Calculated properties

r²SCAN predicts that BaAu2O2 in I4/mmm has an average O 1s screening shift of 1.33 eV.

r²SCAN gives Li4Al3NbO8 in P3m1 an average O 1s screening shift of 2.18 eV.